{"formula": "gaseous SiCl2(py)", "case": "name: dichloro(pyridine)silicon", "xc": "binary-encounter-Bethe (BEB) theory on G0W0 levels//ωB97X-D3(BJ)", "remark": "not checked against measurements", "electron energy at the peak of the ionization cross section [eV]": 68}
{"formula": "elemental rhodium", "sg": "Fm-3m", "case": "pair of substitutional copper (replacing rhodium) and interstitial nitrogen atoms, 108-site supercell, 4.26 Å apart, sharing 1 host neighbour, N beside 6 Rh", "xc": "r²SCAN", "change in the relaxation volume on pairing [Å³]": -0.2, "largest displacement of a host atom [Å]": 0.13, "Bader charge of Cu [e]": 0.23, "shortest Cu-Rh distance [Å]": 2.62, "displacement of Cu off the lattice site [Å]": 0.03, "Bader charge of N [e]": -0.88}
{"formula": "amorphous ternary oxide containing indium and zinc in a mole ratio of 1 to 2", "case": "O atom (bonded to 2 In and 2 Zn; 3.56 Å from the defect) at an O vacancy holding two H (charge +2; as one H on metal and a hydroxyl; the missing O was bonded to 2 In and 2 Zn; nearest metals Zn at 1.9 Å, In at 2.4 Å, Zn at 2.7 Å, In at 2.7 Å and Zn at 3.1 Å)", "xc": "LAK on r²SCAN geometries", "remark": "such values missed their lab check; a learned potential made the glass", "quadrupole coupling C_Q of ¹⁷O [MHz]": -2.51}
{"formula": "α-cristobalite SiO2(101) with a single-silanol density of 4.9 nm⁻²", "case": "band of the torsion of OH bonded to Si (the higher in wavenumber of 2 such; one mode per cell) at the reacting site after the step Hf-O-H* + GaMe3 → Hf-O-GaMe2* + CH4 (earlier: HfCl4 binds at O-H and loses Cl as HCl, then H2O replaces the grafted group's Cl with OH, releasing HCl (three times)), 1.6 nm² cell", "xc": "r²SCAN+rVV10", "remark": "such values missed their lab check in r2SCAN+rVV10; the product may have lower forms", "harmonic wavenumber [cm-1]": 899}
{"formula": "OH-terminated m-HfO2(001) (7.6 bridging OH nm⁻²)", "case": "Hf atom (in C3H8HfN; bonded to N, and to 4 O of the surface) of the adsorbed product of the step O-H* + (O)2Hf(NEtMe)2* → (O)3Hf(NEtMe)* + HNEtMe (earlier: Hf(NEtMe)4 binds at O-H and loses NEtMe as HNEtMe, then the grafted group loses NEtMe as HNEtMe to another O-H), coverage 0.95 per nm²", "xc": "r²SCAN ΔSCF on r²SCAN+rVV10 geometries", "remark": "its lab check passed, but had no case like this; its calibration, in a metal, may not carry over; the product may have lower forms; less sure for a transition metal in a compound", "core-level Hf 4f7/2 binding energy (from the vacuum level of the adsorbate-free surface, calibrated to one measured line) [eV]": 20.98}
{"formula": "diamond cubic elemental silicon", "case": "pair made of S on a lattice site and Ga on a lattice site, charge 0, spin 1/2, about C3v symmetry, nucleus: Si with 4 Si at 2.35 to 2.36 Å, 3.86 Å from the atom with the most spin, mean of 3 alike", "xc": "DD-PBE0 on HSE06 geometries", "remark": "probably depends on the cell's size; the isotropic part lacks core polarization", "isotropic ²⁹Si hyperfine coupling a [MHz]": -9.78, "axial ²⁹Si hyperfine coupling b (A∥ = a + 2b) [MHz]": -0.60}
{"formula": "first intermediate of Si-N bond cleavage by HF in the silicon nitride cluster model SiF3-NHSiH3 in water", "case": "2 further explicit waters, etchant at 1 mol/L, associative path; at this point: adduct", "xc": "ωB97M-V/SMD//B3LYP-D4", "Si-N Wiberg bond order (bond to the leaving group)": 0.71, "intrinsic atomic orbital charge on the central Si [e]": 2.01, "intrinsic atomic orbital charge on the leaving N [e]": -1.17}
{"formula": "w-aluminium nitride", "case": "pair made of Ti on the Al site and S on the N site, charge 0, spin 1, about C3v symmetry, nucleus: Ti with 4 N at 2.04 to 2.42 Å and 1 S at 2.35 Å, part of the defect and with the most spin", "xc": "r²SCAN on HSE06 geometries", "remark": "transition-metal guests' couplings missed their lab check; the orbital term is left out, and may be large; in a test radical the isotropic part was over 25% off the all-electron value", "axial ⁴⁷Ti hyperfine coupling b (A∥ = a + 2b) [MHz]": -5.76}
{"formula": "amorphous InGaZnO4", "case": "H atom (neighbours In at 1.80 Å (which has 4 O), In at 2.17 Å (5 O); nearest O at 2.48 and 2.69 Å) at interstitial H (charge -1; as H on metal; nearest metals In at 1.8 Å, In at 2.2 Å, Zn at 2.4 Å, Ga at 3.1 Å and Ga at 3.3 Å)", "xc": "LAK on r²SCAN geometries", "remark": "such values missed their lab check, which had only other elements; a learned potential made the glass; usually not the lowest form at this charge; includes a lasting rearrangement of the glass", "quadrupole coupling C_Q of ²H [MHz]": 0.059, "field-gradient asymmetry η": 0.09}
{"formula": "fluorinated β-Ga2O3(010), with 11.6 F per nm²", "case": "ligand transfer F* + B(OCH3)3 → OCH3* + BF(OCH3)2, which hands OCH3 to a top Ga atom (originally bonded to 3 F and 2 O), 1.37 nm² cell", "xc": "ωB97M-V//r²SCAN+rVV10", "remark": "r2SCAN+rVV10 missed its lab check on barriers; a higher saddle may lie on the way; a lower path may exist; the saddle may be that of another motion; the surface is metastable, as it has a lower form", "activation barrier (from the adsorbed state) [eV]": 1.68, "transition-state energy (relative to the separated reactants) [eV]": -0.39, "reverse barrier (from the adsorbed products) [eV]": 0.11, "overall barrier (largest rise from any state to a later one, desorption included) [eV]": 1.91}
{"formula": "bare monoclinic ZrO2(-111)", "case": "ordered monolayer of the thiol C6H5F9S (R-SH → RS* + H*, R = 1H,1H,2H,2H-perfluorohexyl, H* on a surface anion), 2.25 molecules per nm², 1 per cell", "xc": "rev-vdW-DF2", "remark": "this kind of calculation missed its lab check; such tilts were far too large", "tilt of the tails from the surface normal [degrees]": 62}
{"formula": "pristine Ta(110)", "case": "C atom (in C2H4; bonded to 3 H and C) of reacted GaEt3 (split into C2H5Ga (on Ta), C2H5 (on Ta), C2H4 (on Ta) and H (on Ta)), coverage 0.81 per nm²", "xc": "r²SCAN on r²SCAN+rVV10 geometries", "remark": "other products may be lower", "Bader charge of C (ground state) [e]": -0.06, "Bader charge of C (with the core hole, counting its charge) [e]": -1.10, "adsorbate's gain of Bader electrons with the core hole (which overstates the charge transfer)": 0.66}
{"formula": "rutile magnesium difluoride", "sg": "P4_2/mnm", "case": "Zn on the Mg site", "xc": "r²SCAN", "displacement of the Zn atom from the lattice site (charge -2) [Å]": 0.92}
{"formula": "4H-carborundum", "case": "pair made of vanadium on the Si site and Mg on the Si site, 4H polytype, charge 0, spin 1/2, on the hexagonal site of Si and the quasi-cubic site of Si, about C1 symmetry, nucleus: V with 4 C at 1.82 to 1.94 Å, part of the defect, 4.98 Å from the atom with the most spin", "xc": "r²SCAN on HSE06 geometries", "net spin on the atom (in its Voronoi cell) [electrons]": 0.001}
{"formula": "the reaction 1/2 [Cu(Me-amd)]2(g) → Cu(s) + CH3NCCH2(g) + HCN(g) + 3/2 H2(g)", "case": "Me-amd: N,N'-dimethylacetamidinate", "xc": "rev-vdW-DF2", "remark": "this method missed its lab check, putting depositions too far uphill", "electronic reaction energy [eV]": 3.08, "reaction free energy with each gas at 1 bar (200 °C) [eV]": 0.41, "reaction free energy with each gas at 1 bar (300 °C) [eV]": -0.04, "reaction free energy with each gas at 1 bar (400 °C) [eV]": -0.50}
{"formula": "F-covered anatase TiO2(101) surface with 5.2 nm⁻² terminal and 5.2 nm⁻² bridging F", "case": "C atom (bonded to H, N and C; one of 2 alike) of intact adsorbed pyridine, coverage 0.86 per nm²", "xc": "r²SCAN ΔSCF on r²SCAN+rVV10 geometries", "remark": "not checked against measurements", "core-level C 1s binding-energy shift (relative to C bonded to H, N and C in gaseous pyridine) [eV]": 0.80, "initial-state part of the C 1s shift (relative to C bonded to H, N and C in gaseous pyridine) [eV]": 2.21, "final-state (screening) part of the C 1s shift (relative to C bonded to H, N and C in gaseous pyridine) [eV]": -1.41}
{"formula": "tantalum(III) nitride", "sg": "Fm-3m", "case": "free-standing (100) slab, 0.88 nm thick,, 4 atomic layers", "xc": "PBEsol + non-self-consistent spin-orbit coupling on rescaled r²SCAN geometries", "density of states at the Fermi level [states/(eV atom)]": 0.447}
{"formula": "single interstitial Sn atom in a-SiOCN:H with 11% H", "case": "Fermi level at mid-gap", "xc": "HSE06 on r²SCAN geometries", "remark": "not checked against measurements; the glass is a bond-switching model; no lower charge was tried", "most stable charge state [e]": 0.00}
{"formula": "rutile GeO2", "sg": "P42/mnm", "case": "Co on Ge's site, charge 0, spin 1/2, about D2h symmetry, nucleus: O with 3 Ge at 1.88 to 1.91 Å, 3.92 Å from the atom with the most spin, mean of 8 alike", "xc": "r²SCAN on HSE06 geometries", "quadrupole coupling eQVzz/h of ¹⁷O [MHz]": 7.83, "net spin on the atom (in its Voronoi cell) [electrons]": 0.003}
{"formula": "β-Si3N4(10-10) with surface densities of 4.5 nm⁻² NH2 and 4.5 nm⁻² NH, following replacement of 4.5 nm⁻² NH2 with Br", "case": "1.32 nm² cell", "xc": "HSE06//r²SCAN+rVV10", "shift of the vacuum level from the unmodified surface (against the potential deep in the slab) [eV]": 1.68}
{"formula": "aqueous-phase process [Ba(C2HO4)(H2O)7]⁺ + H2O → [Ba(C2O4)(H2O)8] + H⁺", "case": "ligand, in any protonation state: oxalate", "xc": "r²SCAN-D4/SMD//B3LYP-D4 with no outer waters and a literature proton hydration energy", "remark": "the same calculation in ωB97M-V/SMD missed its lab check; the method's mean absolute error on like measurements is 4.0 log units", "pKa at 25 °C": 7.7}
{"formula": "Ge(111), with one H on each top Ge atom", "case": "etch step (*Ge)SiHCl2 + H2O(g) → *GeH + SiHCl2(OH)(g) (H2O breaking the last Si-Ge back bond), 1.25 nm² cell", "xc": "HSE06-D3(BJ)//r²SCAN+rVV10 with a ωB97M-V cluster correction", "remark": "r2SCAN+rVV10 missed its lab check on barriers", "activation barrier (from the adsorbed state) [eV]": 1.43, "transition-state energy (relative to the separated reactants) [eV]": 1.26, "reverse barrier (from the adsorbed products) [eV]": 2.06, "overall barrier (largest rise from any state to a later one, desorption included) [eV]": 1.43}
{"formula": "GaAlSb2", "sg": "P-4m2", "case": "Ru on Al's site, an ordered alloy", "xc": "DD-RSH-CAM", "zero phonon line (hole capture at charge -1) [eV]": 0.68, "relaxation energy (hole capture at charge -1) [eV]": 0.15, "mean phonon energy (hole capture at charge -1) [meV]": 16, "lower bound on the Huang Rhys factor (hole capture at charge -1)": 9.5, "classical barrier to nonradiative capture (hole capture at charge -1) [eV]": 0.45, "emission peak if radiative (hole capture at charge -1) [eV]": 0.53}
{"formula": "gas-phase protolysis Rh(CH2CHCHCH2)Cp + CH3C(O)OH → Rh(CH2CHCHCH2)(CH3C(O)O) + CpH", "xc": "ωB97X-D3(BJ)", "activation entropy at 298 K and 1 bar (from separated reactants, singlet path) [J/(mol K)]": -175.1, "zero-point contribution to the activation enthalpy (from separated reactants, singlet path) [kJ/mol]": -13.3}
{"formula": "homogeneous gas-phase protolytic reaction between Ta(CH3O)2(NH2)3 and NH3 producing Ta(CH3O)(NH2)4 and CH3OH", "xc": "r²SCAN-D4//ωB97X-D3(BJ)", "remark": "the same calculation in ωB97M-V missed its lab check on transition metals' reaction enthalpies", "reaction enthalpy at 298 K [kJ/mol]": 86.8}
{"formula": "aqueous-phase scission of the niobium–oxygen bond in NbO(OH)2-ONbO(OH)2 (a molecular model for Nb2O5) by H3PO4", "case": "3 further explicit waters, etchant at 1 mol/L, a path on which the metal first binds the new group", "xc": "ωB97M-V/C-PCM//B3LYP-D4", "remark": "this method missed its lab check; the change with temperature is unreliable; the metal has fewer neighbors than in many solids, so may react far more easily than its film; the metal may hold too few waters; ωB97M-V's barriers on metals are below measured ones; forms with a further bridge, which can be much lower, were left out", "log10 of the Eyring rate per bond in s⁻¹ (80 °C, 1 mol/L of etchant)": 8.0, "log10 of the Eyring rate per bond in s⁻¹ (160 °C, 1 mol/L of etchant)": 8.8}
{"formula": "amorphous ternary oxide containing gallium and zinc in a mole ratio of 1 to 1", "case": "Ga atom (bonded to 4 O; 3.55 Å from the defect) at interstitial H (charge -1; as H on metal; nearest metals Zn at 1.7 Å, Zn at 1.7 Å, Ga at 3.1 Å, Ga at 3.2 Å and Ga at 3.4 Å)", "xc": "LAK on r²SCAN geometries", "remark": "such values missed their lab check; a learned potential made the glass; usually not the lowest form at this charge; the sign means little, as η is near 1", "quadrupole coupling C_Q of ⁷¹Ga [MHz]": -14.1}
{"formula": "CH3OH on Ru(0001) with 1.3 dmpd nm⁻² preadsorbed", "case": "1.59 nm² cell, dmpd: 2,4-dimethylpentadienyl", "xc": "optB88-vdW//rev-vdW-DF2", "remark": "the same calculation in rev-vdW-DF2 missed its lab check on clean surfaces; the clean surface's cell may differ in width", "change in adsorption energy from the clean surface (positive if weaker) [eV]": 0.13}
{"formula": "WC", "sg": "P-6m2", "case": "Fe on W's site, rich limits set by the pure elements or spontaneous vacancies, ignoring other compounds", "xc": "PBEsol on r²SCAN geometries", "remark": "not checked against measurements", "solution energy (W-rich, Fe from bulk Fe) [eV]": 1.92, "solution energy (C-rich, Fe from bulk Fe) [eV]": 1.43}
{"formula": "amorphous SiOₓ with x = 1.5 (modelled as Si44O66)", "case": "one triplet O2 molecule", "xc": "transition-state theory on r²SCAN+rVV10", "remark": "not checked against measurements; the glass is a bond-switching model; the search can miss sites where the gas takes an electron or reacts; uncertain by an order of magnitude or more; a real film may be far more permeable", "log10 of the permeability in mol/(m s Pa) (dilute gas, 25 °C, median over 5 cells)": -26.0, "log10 of the permeability in mol/(m s Pa) (dilute gas, 200 °C, median over 5 cells)": -22.0, "log10 of the permeability in mol/(m s Pa) (dilute gas, 400 °C, median over 5 cells)": -19.9, "log10 of the permeability in mol/(m s Pa) (dilute gas, 900 °C, median over 5 cells)": -17.7}
{"formula": "interstitial H near the interface of amorphous HfO2 on monolayer WSe2", "case": "0.3 Å into the monolayer WSe2 from interface 1, bonded to 1 O at charge +1, bonded to 1 Hf at charge -1", "xc": "HISS", "remark": "one site in one model; the same calculation in HSE06 missed its lab check", "effective correlation energy U (charge 0) [eV]": -3.57}
{"formula": "the third transition state in the aqueous cleavage of the Zr-O bond of Zr(OSiH3)2(OH)-OSiH3 (a cluster model of a silicate of Zr) by F⁻", "case": "3 further explicit waters, etchant at 1 mol/L, a path on which the metal first binds the new group; at this point: Zr-O breaks", "xc": "ωB97M-V/SMD//B3LYP-D4", "Zr-O Wiberg bond order (bond to the leaving group)": 0.04, "intrinsic atomic orbital charge on the central Zr [e]": 1.77, "intrinsic atomic orbital charge on the leaving O [e]": -0.89}